First-principles data

hybrid DFT (HSE06) gives Nd2O2(SO4) (space group C2/c) (remark: 4f levels left out) a calculated smallest direct band-gap energy Eg,dir of 6.97 eV. r2SCAN+U predicts that HfTiVO6 (space group P42nm) has a calculated smallest direct band-gap energy Eg,dir of 1.26 eV.